Q: What does r²SCAN give for YNiSi2 (Cmcm)?
A: The modulus of elasticity in shear is 73 GPa and the E is 184 GPa.